compound & space group & method & magnetic moment [μB/atom] \\
\hline
AgZnGaTe3 & Cm & r²SCAN & 0.00 \\
fcc niobium dihydride & - & r²SCAN & 0.00 \\